Computed values

Calculations on a freestanding (-111)-oriented monoclinic Hf0.5Zr0.5O2 (P21/c) thin film with a thickness of 5 cation layers (Hf and Zr in alternate planes, with 4 HF taken up on each face per 44 Å² cell) with r2SCAN+rVV10 (remark: not checked against measurements; sensitive to the arrangement of H) yield an absolute difference in E_vac between the top and bottom surfaces of 0.03 eV. Calculations on a freestanding (100)-oriented monoclinic HfO2 (P21/c) thin film with a thickness of 6 cation layers (with 1 × (3 O replaced by 2 N) on each face per 27 Å² cell) with r2SCAN on r2SCAN+rVV10 geometries (remark: not checked against measurements) yield an absolute difference in E_vac between the top and bottom surfaces of 0.00 eV.